First-principles data

- Ga2Si2O7 in P21/c: DFT-r2SCAN electron occupation of the 4s subshell per gallium atom 0.5, DOS-weighted average of E − E_VBM over occupied Ga 4s states -6.04 eV, electron occupation of the 4p subshell per gallium atom 0.7, DOS-weighted average of E − E_VBM over occupied Ga 4p states -3.79 eV, electron occupation of the 3p subshell per silicon atom 0.9, DOS-weighted average of E − E_VBM over occupied Si 3p states -4.28 eV
- C16H16BrNO in P21: DFT-HSE06 theoretical direct band gap 4.38 eV, theoretical energy gap including spin-orbit interaction 4.37 eV
- WCrB2 in I41md: DFT-r2SCAN (remark: metallic, and in good metals electrons carry most of the heat) K/G 1.35, longitudinal sound velocity 7.08 km s⁻¹, shear-wave speed c_s 4.33 km s⁻¹, v_m 4.78 km s⁻¹, Debye temperature 673 K, κ_L,min 2.0 W/(m K)
- PbCuCoF6 in C2/c: r²SCAN+U m_h at 6° to [100] 14 mₑ
- Mo2FePt in Pmmm: DFT-r2SCAN nearest-neighbour Mo–Mo distance 2.52 Å, nearest-neighbour Fe–Fe distance 2.70 Å, nearest-neighbour Pt–Pt distance 2.70 Å
- Sr(VO)2(AsO4)2 in P212121: r²SCAN+U total magnetic moment per atom 0.00 μ_B/atom
- Ti3TeCl7 in P3m1: r²SCAN+U+rVV10 total magnetic moment per atom 0.27 μ_B/atom
- Y8Te4Se3S in R-3m: r²SCAN+rVV10 average QTAIM charge of Y 1.64 e, average QTAIM charge of Te -1.46 e, average QTAIM charge of Se -1.75 e, average QTAIM charge of S -2.02 e
- YFe3Co2 in P6/mmm: DFT-r2SCAN average Bader volume per Y atom 14.7 Å^3, average Bader volume per Fe atom 14.4 Å^3, average Bader volume per Co atom 14.6 Å^3
- Rb2KPb2F7 in C2/m: DFT-r2SCAN theoretical min. direct gap (incl. SOC) 4.02 eV
- YAgGa2 in Cmcm: DFT-r2SCAN C_abs/V of a small sphere in water (400–700 nm) 14 μm²/μm³, C_abs/V of a small sphere in water (700–1350 nm) 4.8 μm²/μm³
- Sr2MgWN4 in Pmmn: r²SCAN shifted to the HSE06 gap theoretical offset of the absorption onset above the band gap 0.20 eV, photon energy at which the direct absorption coefficient reaches 10 μm⁻¹ 4.29 eV, absorption coefficient at 589 nm from direct transitions 0.00 per μm, ideal solar cell efficiency for a 0.5 μm thick absorber with direct absorption only 4.9 %
- Sr6Sn2ON in Fm-3m: r²SCAN+rVV10 (remark: metallic, and in good metals electrons carry most of the heat) K/G 1.50, longitudinal sound velocity 4.41 km s⁻¹, shear-wave speed c_s 2.62 km s⁻¹, v_m 2.90 km s⁻¹, Debye temperature 286 K, κ_L,min 0.59 W/(m K)
- Fe2PdBr8 in C2/m: r²SCAN+U+rVV10 electron occupation of the 3d subshell per iron atom 6.0, DOS-weighted average of E − E_VBM over occupied Fe 3d states -5.74 eV, electron occupation of the 4d subshell per palladium atom 8.9, DOS-weighted average of E − E_VBM over occupied Pd 4d states -1.78 eV, electron occupation of the 4p subshell per bromine atom 5.4, DOS-weighted average of E − E_VBM over occupied Br 4p states -2.07 eV
- Ni5CuZn6 in Cmmm: DFT-r2SCAN atomic volume 11.7 A^3/atom
- BaMgAu4Zn2 in R-3m: DFT-r2SCAN ⟨ε_2^inter⟩ (800–2500 nm) 46